[r2SCAN+rVV10] GaN(10-10), with one NH2 on each top Ga and one H on each top N, reaction NH2* + MeOH → OMe* + NH3 (surface group's replacement), 0.99 nm² cell (remark: not checked against measurements): energy barrier relative to the adsorbed reactants = 0.97 eV, E(TS) − E(separated reactants) = 0.29 eV, ΔE‡_rev (adsorbed products → TS) = 1.00 eV
[RPBE] Si-site Ni at the commensurate tetragonal MoSi2(110)/TiN(111) heterointerface, Ti-terminated on the TiN side, 0.71 nm² of interface per solute atom, surface cell ratio 4:9, relative rotation 0.1°, residual TiN strain 0.9% / 0.6% (remark: not checked against measurements; an idealized interface, with no sites tried inside the TiN): segregation energy at the most stable site, relative to a substitutional site in bulk MoSi2 (negative = favorable segregation) = -0.72 eV
[rev-vdW-DF2] reaction HF* → F* + H* on Si-terminated MnP-type RhSi(011) (axes b < a < c) precovered with 10.1 F per nm², slab cell with a surface area of 1.58 nm² (remark: this method missed its lab check on clean surfaces' barriers; the surface itself rearranges; the layer rearranges into a lower form than its reference; the layer has a lower arrangement that the search missed; counts from the reactant's rearranged layer; the top may be too high, as its layer is in a higher form than the reactant's; may include a further rebuilding of the surface): activation energy from the adsorbed reactant = 0.52 eV
[optB88-vdW//rev-vdW-DF2] SiCl4* scission to SiCl3* + Cl* on Si-terminated IrSi (011) (axis convention b < a < c) precovered by 19.1 Ir nm⁻², slab cell with a surface area of 1.57 nm² (remark: the same calculation in rev-vdW-DF2 missed its lab check on clean surfaces' barriers): transition-state level on the energy profile, with the gas-phase reactant as zero = -0.41 eV
[PBEsol] ruthenium aluminide (RuAl) (space group Pm-3m, No. 221), random substitution of ruthenium by palladium, c = 2.8/100 per lattice site, or 6% relative to Ru sites only: g(E_F), electronic density of states per atom at the Fermi level = 0.76 states/(eV atom)
[PBEsol on r2SCAN geometries] WSi2 (space group I4/mmm), Pd migration by the vacancy mechanism, on Si's site, paired with a vacancy of Si (remark: not checked against measurements; may not be converged with the cell's size): vacancy–solute binding energy, positive for attraction = -0.28 eV
[PBEsol] amorphous SiO2 with 4.1 OH per nm², band of the bend of OH bonded to Si (mixed with the Si-O stretch of OH bonded to Si; the lower in wavenumber of 2 such; one mode per cell) at the reacting site after the step O-H* + SiMe3(NMe2) → O-SiMe2(NMe2)* + CH4, 1.5 nm² cell (remark: not checked against measurements; one small patch, and a learned potential made the glass; the product may have lower forms): IR intensity per cell with the field normal to the surface = 14 km/mol
[r2SCAN+rVV10] free-standing monolayer h-BN hosting Mg at one B site beside one missing N atom (remark: the conduction band edge is a weakly bound state; such values missed their lab check): (0/+1) thermodynamic transition level below the conduction band edge = 5.55 eV, (-1/0) thermodynamic transition level below the conduction band edge = 1.35 eV